Relaxed structures from a DFT study of interstitial Cu at the Zn core of the 30° Shockley partial in ZnSe (F-43m)

They can include metastable forms and reference structures, such as a clean host or a free molecule. Learned potentials proposed many of the starting structures, and made any amorphous part.

The defect in the dipole's cell (CuSe288Zn288, charge -1), relaxed in r2SCAN:
577
Lattice="21.4935 -19.6491 0.9503 20.2659 19.6491 -1.1305 0 0 16.0278" pbc="T T T"
Zn 27.232 10.27 -0.521
Se 27.232 12.698 -0.48
Se 15.69 6.102 -0.385
Se 22.657 6.131 -0.363
Zn 18.001 6.916 -0.354
Zn 24.95 6.976 -0.425
Se 17.99 9.373 -0.381
Se 24.932 9.417 -0.434
Zn 13.332 10.166 -0.444
Zn 20.303 10.202 -0.379
Se 13.362 12.637 -0.438
Se 20.319 12.654 -0.352
Zn 15.688 13.45 -0.36
Zn 22.634 13.496 -0.384
Zn 22.717 3.683 -0.293
Se 22.673 15.944 -0.313
Zn 18.08 16.752 -0.261
Zn 13.692 0.386 -0.039
Se 16.163 -3.697 0.143
Zn 18.45 -2.871 0.074
Zn 25.431 -2.878 0.095
Se 30.207 -3.626 0.204
Se 13.917 -6.971 0.335
Zn 30.19 -6.125 0.306
Zn 11.545 -2.866 0.29
Zn 9.287 -6.142 0.549
Se 9.27 -3.727 0.619
Zn 32.561 -2.919 0.572
Se 37.24 -3.734 0.673
Zn 4.729 -2.849 0.752
Se 39.704 -0.434 0.818
Se 4.82 -0.401 0.857
Se 32.775 -0.432 0.886
Zn 37.425 0.407 0.885
Zn 9.39 0.279 1.048
Zn 2.56 0.431 0.955
Se 37.578 2.856 1.093
Zn 5.123 3.677 1.194
Zn 33.075 3.781 1.257
Se 33.056 6.203 1.296
Se 9.814 2.761 1.361
Zn 7.517 6.895 1.393
Zn 30.749 0.663 1.453
Se 30.743 3.03 1.451
Se 12.163 6.04 1.527
Zn 28.399 7.043 1.45
Se 28.398 9.467 1.468
Zn 26.083 13.516 1.538
Zn 12.171 3.532 1.582
Zn 26.146 3.723 1.633
Se 26.119 6.162 1.572
Zn 14.478 6.874 1.605
Zn 21.488 6.94 1.643
Se 14.493 9.349 1.568
Se 21.465 9.39 1.623
Zn 16.813 10.168 1.618
Zn 23.772 10.227 1.58
Se 16.845 12.631 1.638
Se 23.773 12.67 1.612
Se 16.953 2.842 1.714
Se 23.882 2.855 1.716
Zn 19.25 3.661 1.732
Se 19.185 6.115 1.655
Zn 19.165 13.465 1.656
Se 19.222 15.922 1.728
Zn 21.546 16.773 1.703
Se 21.772 -0.426 1.907
Se 28.691 -0.419 1.868
Zn 17.145 0.392 1.902
Zn 24.051 0.409 1.876
Se 14.878 -0.432 1.965
Se 24.253 -16.764 2.113
Se 19.627 -3.689 2.088
Se 26.631 -3.678 2.124
Zn 14.972 -2.874 2.135
Zn 21.927 -2.875 2.069
Zn 19.633 -15.949 2.151
Se 19.697 -13.497 2.219
Se 26.658 -13.504 2.223
Zn 22.021 -12.676 2.193
Se 22.039 -10.219 2.21
Zn 24.361 -9.41 2.222
Se 17.382 -6.954 2.229
Se 24.351 -6.948 2.182
Zn 19.687 -6.137 2.175
Zn 26.673 -6.149 2.222
Zn 28.957 -2.898 2.167
Zn 15.11 -12.652 2.313
Se 29.016 -10.266 2.307
Se 15.099 -10.218 2.339
Zn 17.408 -9.397 2.254
Se 31.35 -6.965 2.332
Zn 12.747 -6.139 2.34
Se 12.703 -3.72 2.287
Zn 31.336 -9.449 2.389
Zn 10.453 -9.385 2.492
Se 10.442 -6.962 2.535
Zn 33.689 -6.201 2.507
Se 33.738 -3.73 2.57
Zn 8.134 -2.82 2.633
Se 5.828 -3.705 2.74
Zn 36.083 -2.917 2.675
Zn 40.89 0.418 2.812
Se 1.403 -0.418 2.946
Se 36.239 -0.449 2.872
Zn 6.019 0.371 2.871
Zn 33.972 0.439 2.922
Se 8.229 -0.461 2.981
Zn 36.442 3.697 3.106
Se 6.262 2.843 3.198
Se 34.127 2.872 3.248
Zn 31.892 7.023 3.313
Zn 8.663 3.504 3.38
Se 8.669 6.032 3.401
Se 29.567 6.256 3.436
Zn 29.524 3.841 3.454
Zn 10.986 6.871 3.508
Se 11.001 9.361 3.457
Zn 27.235 10.265 3.488
Se 27.233 12.693 3.526
Se 13.431 2.795 3.625
Se 27.302 2.895 3.631
Se 15.687 6.096 3.617
Se 22.662 6.128 3.647
Zn 24.958 6.969 3.589
Se 17.988 9.373 3.625
Se 24.935 9.411 3.576
Zn 13.325 10.167 3.562
Zn 20.301 10.202 3.629
Se 13.355 12.641 3.569
Zn 15.687 13.439 3.639
Zn 22.63 13.497 3.625
Se 20.437 2.849 3.747
Zn 15.726 3.63 3.692
Zn 22.727 3.68 3.724
Zn 17.999 6.913 3.652
Se 20.314 12.657 3.657
Se 22.666 15.945 3.699
Zn 18.083 16.746 3.738
Zn 27.477 0.468 3.833
Se 11.443 -0.514 3.857
Se 18.319 -0.425 3.923
Se 25.219 -0.425 3.889
Zn 20.599 0.4 3.899
Zn 13.652 0.321 3.972
Se 20.769 -16.778 4.143
Zn 23.104 -15.95 4.12
Se 16.153 -3.693 4.147
Se 23.113 -3.689 4.086
Zn 18.442 -2.872 4.082
Zn 25.423 -2.877 4.109
Se 23.167 -13.492 4.194
Zn 18.551 -12.676 4.23
Zn 25.501 -12.688 4.22
Se 25.522 -10.222 4.231
Zn 20.876 -9.407 4.215
Se 20.858 -6.955 4.182
Se 27.85 -6.957 4.241
Zn 16.209 -6.133 4.234
Zn 23.171 -6.145 4.178
Se 30.17 -3.662 4.215
Se 16.236 -13.506 4.303
Se 18.561 -10.227 4.252
Zn 27.853 -9.431 4.293
Se 13.912 -6.967 4.338
Zn 30.173 -6.143 4.316
Zn 11.563 -2.846 4.329
Zn 13.935 -9.398 4.352
Se 11.619 -10.198 4.478
Zn 32.52 -2.916 4.539
Zn 9.284 -6.13 4.558
Se 9.271 -3.721 4.616
Se 37.246 -3.749 4.66
Se 32.438 -0.444 4.658
Zn 4.724 -2.851 4.764
Se 39.748 -0.443 4.799
Se 4.809 -0.402 4.882
Zn 37.48 0.388 4.869
Zn 2.544 0.426 4.972
Se 37.574 2.843 5.088
Zn 5.108 3.68 5.187
Zn 32.98 3.783 5.269
Se 33.045 6.21 5.297
Se 9.896 2.765 5.435
Se 30.67 3.054 5.411
Zn 7.51 6.91 5.37
Se 12.182 6.083 5.533
Zn 28.406 7.035 5.466
Se 28.4 9.462 5.478
Zn 26.091 13.519 5.543
Zn 12.204 3.601 5.58
Se 26.128 6.152 5.585
Zn 14.499 6.893 5.608
Se 14.5 9.363 5.572
Se 21.467 9.392 5.63
Zn 16.819 10.179 5.625
Zn 23.775 10.229 5.586
Se 16.84 12.641 5.649
Se 23.778 12.674 5.618
Se 16.95 2.844 5.717
Se 23.899 2.856 5.732
Zn 19.248 3.661 5.738
Zn 26.178 3.708 5.667
Se 19.185 6.116 5.662
Zn 21.49 6.941 5.651
Zn 19.16 13.472 5.665
Se 19.208 15.93 5.742
Zn 21.533 16.775 5.714
Se 28.593 -0.419 5.84
Cu 34.381 -0.349 5.804
Zn 10.273 0.277 5.765
Se 21.77 -0.426 5.916
Zn 17.147 0.395 5.917
Zn 24.051 0.409 5.882
Se 14.881 -0.434 5.983
Se 24.243 -16.767 6.121
Se 19.624 -3.691 6.093
Se 26.624 -3.687 6.134
Zn 21.924 -2.876 6.076
Zn 19.628 -15.953 6.156
Se 19.692 -13.502 6.226
Se 26.653 -13.501 6.224
Zn 22.017 -12.679 6.202
Se 22.036 -10.223 6.219
Zn 24.359 -9.414 6.231
Se 17.38 -6.957 6.234
Se 24.348 -6.953 6.191
Zn 26.669 -6.152 6.234
Zn 19.685 -6.139 6.182
Zn 14.982 -2.873 6.154
Zn 28.942 -2.859 6.167
Zn 15.098 -12.658 6.316
Se 29.016 -10.256 6.306
Se 15.097 -10.222 6.344
Zn 17.405 -9.4 6.26
Se 31.354 -6.96 6.339
Se 12.715 -3.733 6.305
Zn 30.647 0.748 6.265
Zn 31.34 -9.446 6.397
Zn 12.751 -6.153 6.354
Zn 10.453 -9.388 6.497
Se 10.443 -6.965 6.538
Zn 33.686 -6.17 6.511
Se 33.741 -3.689 6.563
Se 5.843 -3.697 6.747
Zn 8.164 -2.855 6.651
Zn 36.127 -2.935 6.679
Zn 40.856 0.414 6.838
Se 36.37 -0.484 6.863
Se 8.214 -0.436 6.906
Zn 5.983 0.444 6.877
Se 1.376 -0.415 6.963
Zn 36.449 3.663 7.104
Se 6.273 2.886 7.195
Zn 32.837 0.808 7.341
Se 34.076 2.903 7.263
Zn 31.892 7.032 7.317
Zn 8.671 3.621 7.366
Se 8.663 6.102 7.395
Zn 29.605 3.851 7.481
Se 29.572 6.266 7.464
Zn 10.998 6.883 7.522
Se 11.005 9.37 7.467
Zn 27.238 10.264 7.496
Se 27.235 12.693 7.534
Se 13.443 2.826 7.63
Se 15.69 6.104 7.626
Zn 24.962 6.97 7.592
Se 17.988 9.377 7.632
Se 24.937 9.412 7.582
Zn 13.329 10.172 7.565
Zn 20.302 10.204 7.635
Se 13.354 12.643 7.569
Zn 22.631 13.497 7.63
Se 27.357 2.875 7.653
Zn 15.747 3.642 7.704
Zn 22.728 3.679 7.729
Se 22.665 6.129 7.654
Zn 18.002 6.918 7.659
Se 20.314 12.658 7.662
Zn 15.683 13.442 7.658
Se 22.667 15.945 7.701
Se 20.438 2.85 7.754
Zn 18.065 16.755 7.754
Se 11.451 -0.466 7.936
Se 18.328 -0.424 7.933
Se 25.19 -0.43 7.915
Zn 20.609 0.403 7.911
Zn 27.451 0.412 7.852
Zn 13.693 0.386 7.974
Zn 23.1 -15.95 8.129
Se 23.109 -3.692 8.094
Zn 18.45 -2.871 8.09
Zn 25.419 -2.878 8.114
Se 20.763 -16.78 8.15
Se 23.17 -13.491 8.201
Zn 18.537 -12.686 8.235
Zn 25.507 -12.687 8.229
Se 25.529 -10.219 8.239
Zn 20.872 -9.411 8.222
Se 20.855 -6.957 8.189
Se 27.869 -6.946 8.248
Zn 16.214 -6.135 8.241
Zn 23.168 -6.146 8.186
Se 16.163 -3.697 8.158
Se 30.224 -3.614 8.205
Se 16.22 -13.528 8.305
Se 18.557 -10.233 8.258
Zn 27.863 -9.427 8.303
Se 13.918 -6.97 8.348
Zn 30.189 -6.107 8.316
Zn 11.545 -2.866 8.303
Zn 13.939 -9.399 8.358
Se 11.621 -10.19 8.487
Zn 9.289 -6.144 8.562
Se 9.271 -3.728 8.632
Zn 32.601 -2.945 8.609
Se 37.233 -3.746 8.699
Zn 4.724 -2.851 8.766
Se 39.679 -0.428 8.828
Zn 30.756 0.648 8.785
Se 4.808 -0.401 8.872
Zn 2.545 0.429 8.972
Zn 37.403 0.439 8.959
Zn 9.391 0.278 9.063
Se 37.567 2.874 9.111
Zn 5.12 3.678 9.208
Se 32.859 -0.582 9.302
Zn 33.009 3.835 9.276
Se 33.05 6.247 9.319
Se 9.815 2.76 9.376
Zn 7.516 6.897 9.407
Se 30.732 3.017 9.485
Se 12.163 6.039 9.541
Zn 28.408 7.041 9.481
Se 28.401 9.467 9.492
Zn 12.171 3.531 9.596
Zn 26.183 3.71 9.634
Se 26.13 6.155 9.592
Zn 14.478 6.874 9.616
Se 14.492 9.35 9.577
Se 21.466 9.392 9.635
Zn 16.812 10.17 9.634
Zn 23.774 10.226 9.592
Se 23.773 12.669 9.624
Zn 26.084 13.514 9.551
Se 16.954 2.844 9.727
Se 23.904 2.86 9.739
Zn 19.252 3.662 9.745
Se 19.186 6.116 9.668
Zn 21.49 6.941 9.654
Se 16.841 12.634 9.659
Zn 19.16 13.472 9.67
Se 19.212 15.93 9.744
Zn 21.538 16.775 9.718
Se 28.765 -0.359 9.827
Se 21.775 -0.422 9.934
Zn 17.146 0.394 9.918
Zn 24.054 0.414 9.909
Se 14.879 -0.43 9.979
Se 24.249 -16.766 10.126
Se 19.629 -3.687 10.104
Se 26.656 -3.661 10.13
Zn 14.973 -2.873 10.149
Zn 21.929 -2.872 10.085
Zn 28.972 -2.809 10.136
Zn 19.634 -15.947 10.162
Se 19.694 -13.496 10.23
Se 26.657 -13.503 10.236
Zn 22.02 -12.673 10.206
Se 22.042 -10.216 10.224
Zn 24.365 -9.403 10.235
Se 17.384 -6.952 10.243
Se 24.361 -6.94 10.195
Zn 19.689 -6.135 10.19
Zn 26.683 -6.13 10.233
Zn 15.111 -12.65 10.322
Se 29.016 -10.263 10.321
Zn 17.411 -9.394 10.267
Se 31.352 -6.959 10.344
Se 12.704 -3.718 10.301
Se 15.103 -10.214 10.35
Zn 31.334 -9.444 10.404
Zn 12.748 -6.137 10.353
Zn 10.454 -9.382 10.506
Se 10.444 -6.959 10.55
Zn 33.7 -6.228 10.539
Se 33.762 -3.77 10.626
Zn 8.133 -2.822 10.645
Zn 36.089 -2.922 10.71
Se 5.828 -3.706 10.752
Zn 40.86 0.413 10.837
Se 36.298 -0.455 10.942
Zn 6.017 0.371 10.881
Se 8.226 -0.462 10.993
Se 1.381 -0.415 10.964
Zn 34.072 0.48 11.111
Zn 36.459 3.725 11.135
Se 6.261 2.843 11.21
Se 34.146 2.913 11.243
Zn 31.891 7.04 11.336
Zn 8.662 3.504 11.393
Se 8.669 6.032 11.414
Zn 29.568 3.823 11.463
Se 29.579 6.243 11.473
Zn 10.985 6.871 11.522
Se 11.002 9.361 11.47
Zn 27.236 10.266 11.506
Se 27.234 12.694 11.542
Se 13.431 2.795 11.638
Se 15.686 6.096 11.629
Zn 24.959 6.969 11.597
Se 17.988 9.373 11.638
Se 24.936 9.412 11.589
Zn 13.33 10.151 11.58
Zn 20.3 10.204 11.639
Se 13.367 12.62 11.596
Zn 22.631 13.498 11.636
Se 27.336 2.897 11.661
Zn 15.725 3.631 11.703
Zn 22.729 3.683 11.731
Se 22.662 6.131 11.661
Zn 17.997 6.914 11.663
Se 20.314 12.658 11.667
Zn 15.689 13.445 11.665
Se 22.667 15.946 11.709
Zn 27.537 0.464 11.799
Se 20.439 2.852 11.761
Zn 18.082 16.75 11.763
Se 11.441 -0.514 11.87
Se 18.321 -0.421 11.941
Se 25.271 -0.414 11.908
Zn 20.602 0.404 11.921
Zn 13.65 0.321 11.985
Zn 23.101 -15.948 12.132
Se 23.13 -3.678 12.099
Zn 18.444 -2.868 12.096
Zn 25.442 -2.869 12.109
Se 20.766 -16.78 12.155
Se 23.169 -13.488 12.205
Zn 18.563 -12.665 12.246
Zn 25.503 -12.68 12.233
Se 25.529 -10.212 12.244
Zn 20.884 -9.399 12.229
Se 20.867 -6.946 12.195
Zn 16.211 -6.129 12.247
Zn 23.181 -6.135 12.19
Se 16.155 -3.689 12.162
Se 30.211 -3.606 12.207
Se 16.245 -13.484 12.318
Se 18.569 -10.217 12.266
Zn 27.861 -9.413 12.305
Se 27.87 -6.934 12.252
Zn 30.193 -6.104 12.321
Zn 11.563 -2.846 12.342
Zn 13.939 -9.393 12.362
Se 13.914 -6.962 12.351
Se 11.62 -10.185 12.499
Zn 9.285 -6.13 12.573
Se 9.27 -3.721 12.629
Zn 32.566 -2.923 12.597
Se 37.245 -3.739 12.704
Zn 4.724 -2.85 12.775
Se 39.73 -0.438 12.849
Se 4.806 -0.401 12.892
Zn 37.463 0.41 12.936
Se 32.798 -0.439 13.013
Zn 2.542 0.428 12.981
Se 37.589 2.863 13.113
Zn 5.108 3.683 13.199
Zn 33.078 3.798 13.267
Se 33.058 6.217 13.317
Zn 30.756 0.673 13.405
Se 9.895 2.765 13.448
Zn 7.511 6.913 13.382
Se 30.752 3.038 13.471
Se 12.182 6.082 13.546
Zn 28.407 7.032 13.483
Se 28.401 9.458 13.497
Zn 12.203 3.601 13.594
Se 26.126 6.158 13.6
Zn 14.501 6.887 13.624
Se 14.504 9.355 13.591
Se 21.465 9.394 13.641
Zn 16.821 10.176 13.64
Zn 23.773 10.232 13.597
Se 23.778 12.676 13.629
Zn 26.09 13.522 13.556
Se 16.946 2.845 13.73
Se 23.897 2.857 13.743
Zn 19.244 3.663 13.747
Zn 26.165 3.717 13.655
Se 19.182 6.117 13.674
Zn 21.485 6.944 13.66
Se 16.847 12.638 13.666
Zn 19.167 13.469 13.679
Zn 21.542 16.775 13.727
Zn 10.274 0.277 13.778
Se 19.218 15.925 13.756
Se 21.793 -0.42 13.93
Se 28.703 -0.403 13.878
Zn 17.143 0.396 13.93
Zn 24.079 0.412 13.893
Se 14.878 -0.434 13.997
Se 24.243 -16.765 14.133
Se 19.632 -3.684 14.106
Se 26.648 -3.67 14.142
Zn 21.933 -2.87 14.086
Zn 19.643 -15.946 14.172
Se 19.703 -13.494 14.24
Se 26.654 -13.498 14.237
Zn 22.027 -12.672 14.215
Se 22.044 -10.214 14.232
Zn 24.367 -9.405 14.244
Se 17.385 -6.949 14.247
Se 24.36 -6.942 14.203
Zn 19.69 -6.133 14.194
Zn 26.682 -6.141 14.244
Zn 14.982 -2.873 14.168
Zn 28.975 -2.879 14.172
Zn 15.112 -12.641 14.333
Se 29.016 -10.252 14.318
Zn 17.411 -9.392 14.273
Se 31.354 -6.954 14.348
Se 12.715 -3.733 14.319
Se 15.101 -10.209 14.358
Zn 31.34 -9.444 14.407
Zn 12.751 -6.153 14.368
Zn 10.452 -9.386 14.517
Zn 33.694 -6.196 14.534
Se 10.442 -6.964 14.555
Se 33.747 -3.721 14.606
Zn 8.164 -2.854 14.664
Zn 36.093 -2.912 14.705
Se 5.843 -3.694 14.759
Se 8.215 -0.435 14.918
Se 36.256 -0.444 14.905
Zn 5.985 0.446 14.885
Zn 40.875 0.418 14.86
Se 1.39 -0.416 14.978
Zn 34.01 0.463 14.982
Zn 36.474 3.712 15.128
Se 6.273 2.887 15.206
Se 34.153 2.893 15.251
Zn 31.9 7.021 15.338
Zn 8.672 3.622 15.378
Se 8.663 6.102 15.407
Zn 29.557 3.816 15.487
Se 29.581 6.231 15.473
Zn 10.999 6.883 15.535
Se 11.006 9.371 15.478
Se 13.442 2.825 15.645
Se 27.329 2.888 15.667
Zn 15.746 3.641 15.719
Se 20.43 2.85 15.763
Se 18.328 -0.424 15.942
Se 25.245 -0.423 15.92
Zn 20.608 0.402 15.916
Zn 27.499 0.457 15.866
Se 11.45 -0.466 15.95
Zn 23.106 -15.947 16.144
Se 23.12 -3.683 16.105
Se 20.772 -16.777 16.168
Se 23.173 -13.488 16.216
Zn 25.51 -12.686 16.243
Zn 20.88 -9.402 16.235
Se 20.861 -6.949 16.202
Zn 23.174 -6.14 16.197
Se 16.242 -13.493 16.323
Zn 18.559 -12.668 16.251
Se 18.565 -10.219 16.272
Se 25.53 -10.218 16.253
Zn 27.863 -9.43 16.317
Se 27.866 -6.947 16.263
Zn 16.213 -6.136 16.254
Zn 13.937 -9.4 16.374
Se 11.62 -10.201 16.503
